First-principles data

We ran r2SCAN on an O atom (neighbours In at 2.02 Å (which has 4 O), In at 2.12 Å (5 O), In at 2.13 Å (6 O); 3.0 Å from the defect) at an O vacancy holding one H (charge +1; as H on metal; the missing O was bonded to 3 In and 1 Ga; nearest metals In at 2.0 Å, In at 2.4 Å, Ga at 2.5 Å, In at 2.6 Å and In at 2.8 Å) in amorphous In-Ga oxide (In:Ga = 3:1) (remark: such values missed their lab check; a learned potential made the glass; includes a lasting rearrangement of the glass) and found that its C_Q(¹⁷O) is 3.10 MHz and its η (EFG) is 0.65. We ran r2SCAN on a Pt-for-Zr substitution (Pt_{Zr}) in monoclinic ZrO2 [P21/c] (net spin 1 μB at charge -1 and 0 μB at charge -2, in a metastable form at charge -2) (remark: one charge is never the lowest (negative U)) and found that its mass-weighted structural difference ΔQ = (Σ mi ΔR_i²)^½ between charge states -1 and -2 is 2.79 amu^½ Å and its peak atomic displacement for the -1/-2 charge-state pair is 0.39 Å. When cleavage on the (110) plane of BaZrO3 [Pm-3m] (cubic perovskite structure, with a stepped cut in a cell of 5.95 × 8.41 Å) is calculated with r2SCAN (remark: not checked against measurements), the relaxed work of separation W_sep for the lowest-energy structure found with r2SCAN (both surfaces combined) is 2.70 J m⁻². We ran optB88-vdW//rev-vdW-DF2 on atomic Cl adsorbed on Si-terminated tetragonal MoSi2(112) precovered with 1.8 C6H6 per nm² (1.65 nm² cell) (remark: the same calculation in rev-vdW-DF2 missed its lab check on clean surfaces; an adsorbed state may be short-lived; the clean surface's cell may differ in width) and found that its adsorption energy penalty vs. the clean surface (positive = weaker binding) is 0.06 eV. When an N atom (bonded to 1 B at 1.44 Å and 5 Ti at 2.12 to 2.43 Å; bonded to the added B; in the electrode's outer plane) at interstitial B (1.2 Å outside the electrode's outer plane) in a stack of stack of ZrO2 (monoclinic, (010) orientation) between TiN(001) electrodes with its oxygen content raised by 5.5 atoms/nm² is calculated with r2SCAN ΔSCF (remark: atoms' shifts narrowly missed their lab check; one small model of the interface; includes a wider rearrangement of the stack), the XPS binding-energy shift of N 1s from the same atom's defect-free value is 0.85 eV. We ran rev-vdW-DF2 on the band of the skeletal bend at O bonded to C and Hf (mixed with the skeletal bend at Hf bonded to two Cl and four O; one mode per cell) at the reacting site after the step O-HfCl3* + HCOOH → O-HfCl2(O2CH)* + HCl (earlier: HfCl4 binds at O-H and loses Cl as HCl) on α-cristobalite SiO2(101) with 4.9 single silanols per nm² (1.6 nm² cell) (remark: such values missed their lab check in r2SCAN+rVV10; the product may have lower forms) and found that its ω_harm is 807 cm-1. We ran B2GP-PLYP-D3(BJ)//ωB97X-D3(BJ) on the gas-phase dissociative ionization e⁻ + Si(NMe2)4 → Si(NMe2)3 + NMe2⁺ (rearranged) + 2 e⁻ (remark: not checked against measurements) and found that its reaction threshold energy from thermochemistry at 0 K is 9.93 eV. We ran harmonic transition-state theory on r2SCAN+rVV10//rev-vdW-DF2 on the surface reaction MoO2Br2_ad → MoO2Br_ad + Br_ad on Si-terminated Mo3Si(110) in the presence of 11.8 coadsorbed O per nm² (1.35 nm² cell) (remark: the same calculation in rev-vdW-DF2 missed its lab check on clean surfaces' barriers; the surface itself rearranges; the layer rearranges into a higher form than its reference, and a lower one may exist; the layer has a lower arrangement that the search missed; the saddle has no imaginary mode on a rigid slab) and found that its log10(kf/s⁻¹) at 200 °C is 8.0, its log10(kf/s⁻¹) at 300 °C is 8.8 and its log10(kf/s⁻¹) at 400 °C is 9.3. We ran harmonic transition-state theory on RPBE//rev-vdW-DF2 on the elementary step Al(C2H5)3* + RuCl2(CO)3* → Al(C2H5)3Cl* + RuCl(CO)3* on Al/Ru-terminated RuAl(110) (remark: the barrier may be too low, as DFT didn't follow the whole path) and found that its log10 k_fwd (s⁻¹ per site, unit coverages) at 200 °C is 2.3, its log10 k_fwd (s⁻¹ per site, unit coverages) at 300 °C is 4.1 and its log10 k_fwd (s⁻¹ per site, unit coverages) at 400 °C is 5.4. We ran HSE06 on r2SCAN geometries on an In atom (neighbours O at 2.13, 2.14 and 2.32 Å; H at 2.38 Å; nearest metal Zn at 2.97 Å; 2.38 Å from the defect) with the most spin in its sphere at an O vacancy holding one H (charge 0; as H on metal; the missing O was bonded to 2 In and 1 Ga; nearest metals Ga at 1.8 Å, In at 2.4 Å, In at 2.5 Å, Ga at 3.1 Å and Zn at 3.2 Å) in amorphous InGaZnO_x (In/Ga/Zn molar ratio 3/1/2) (remark: not checked against measurements; a learned potential made the glass; it may ionize in a larger cell; this method's Ga and In couplings were 30 to 70% too small in two measured radicals; the isotropic part lacks core polarization; this form is never the stable one in HSE06) and found that its ¹¹⁵In isotropic hyperfine coupling constant is 7286 MHz, its ¹¹⁵In hyperfine coupling tensor principal component (smallest in magnitude) is 7213 MHz, its ¹¹⁵In HFCC (intermediate-magnitude principal component) is 7214 MHz and its largest-magnitude principal value of the ¹¹⁵In hyperfine tensor is 7431 MHz. When orthorhombic Pca21 HfO2 in which La takes 12.5% of the metal sites by filling one adjacent metal plane after another normal to the a axis and 3.12% of the O atoms are removed to balance the charge (stress-free, Hf28La4O62 cell) is calculated with PBEsol, the tr(ε^S)/3 (static, relative) is 25.0, the εaa(0) at fixed strain, a being the long axis is 21.6, the low-frequency dielectric constant along [010], clamped cell is 26.8 and the ε33^S (static, polar axis c) is 26.5. When F transfer from adsorbed SiFI2 to the Ni/Si-terminated NiSi(010) surface (unit cell with b < a < c) to give SiI2* and F* is calculated with harmonic transition-state theory on rev-vdW-DF2 (remark: this method missed its lab check on barriers; further bonds break past the saddle), the log10(kf/s⁻¹) at 200 °C is 7.2, the log10(kf/s⁻¹) at 300 °C is 8.1, the log10(kf/s⁻¹) at 400 °C is 8.7 and the 300 °C reverse rate constant per site at unit coverages, log10(k/s⁻¹) is 2.2. When Mo diffusion by exchange with a vacancy in IrAl [Pm-3m] (on Ir's site, paired with a vacancy of Ir) is calculated with r2SCAN (remark: this method missed its lab check; the ideal crystal is unstable in this method; may not be converged with the cell's size; a structure wasn't relaxed in its final electronic state; an upper bound), the activation energy of diffusion at a fixed vacancy concentration is 5.43 eV. When Br on O's site in beta-Ga2O3 [C2/m] (on the O site with 3 Ga neighbours at a mean 1.91 Å, net spin 1 μB at charge +2 and 0 μB at charge +1) is calculated with HISS (remark: one charge is never the lowest (negative U); such values missed their lab check), the lattice relaxation energy in charge state +2, starting from the relaxed structure of charge state +1 is 1.27 eV, the SHR in charge state +2, from the geometry of charge state +1 is 39, the effective vibrational quantum ħΩ at charge +2 along the generalized coordinate Q between charge states +2 and +1 is 28 meV, the lattice relaxation energy in charge state +1, starting from the relaxed structure of charge state +2 is 1.52 eV, the SHR in charge state +1, from the geometry of charge state +2 is 40 and the effective vibrational quantum ħΩ at charge +1 along the generalized coordinate Q between charge states +2 and +1 is 34 meV. When the second reaction intermediate of aqueous-phase cleavage of Ge(OGeH3)(OH)2-OGeH3, a GeO2 cluster model, at the Ge-O bond by HF accompanied by H3O⁺ (3 further explicit waters, etchant at 1 mol/L, its parts already together, associative path; at this point: adduct) is calculated with B3LYP-D4/C-PCM, the r(Ge–O_leaving) is 1.956 Å, the new-bond length d(Ge–F) is 1.874 Å and the bond angle between the newly attached and departing groups is 177 °. We ran r2SCAN on r2SCAN+rVV10 geometries on a proton bound to O at the 180° domain wall on (110) in tetragonal PbTiO3 (with a and b clamped to SrTiO3, charge +1, defect at (0.5, 0.5, 0) of the non-polar parent's cell, one defect per 91 Å² of wall) (remark: not checked against measurements; uncorrected for its images' field, which can attract the wall) and found that its binding energy of the defect to the domain wall, positive for attraction is 0.178 eV and its abs(E_domain 1 − E_domain 2) of the defect is 0.001 eV.